At the GGA-PBEsol level, a (11-20) slab of CoNiCu3 (#160) (3.7 Å thick film) shows a magnetization M of 0.48 μB/atom. At the r²SCAN level, a (0001) slab of hexagonal gadolinium(III) oxide (#164) (11.7 Å thick film) shows an ionisation energy of 6.14 eV. According to LDA, a (100) slab of YTi2Co2 (#139) (4.1 Å thick film) has a theoretical band gap Eg of 0.00 eV. According to SCAN+rVV10, neutral Se_P in AlPSe3 (#12) (30 atoms per supercell, pure elements as reference) (remark: doubtful: it includes the strain energy of another functional's geometry) has a ΔEf of 0.71 eV. At the PET-OMat-S (machine-learned potential) level, Ti2V10CrMo3 (Pmmm) shows an average volume per atom of 14.1 Å³/atom. At the GGA-PBEsol level, a (11-20)-oriented film of Sc2SiS (approximately 7 Å thick, {110} in cubic notation, with gallium replacing the outermost scandium) shows an electronic DOS in a window of about ±0.2 eV centered on the Fermi energy of 0.355 states/eV per atom. According to PET-OMat-S (machine-learned potential), CaZnP (#12) has an isotropic shear modulus μ (Hill approximation) of 28.42 GPa, an aggregate Young's modulus Y (VRH) of 72.86 GPa, a Voigt-Reuss-Hill Poisson ratio ν_VRH of 0.282, a longitudinal sound speed in the polycrystalline material of 5.164 km s⁻¹, an isotropic aggregate VS of 2.847 km s⁻¹ and a Debye temperature from elastic constants of 339.5 K. At the HISS+SOC level, a (110) slab of Ca2PdAu (#225) (10.0 Å thick film) shows a work function Φ of 2.85 eV.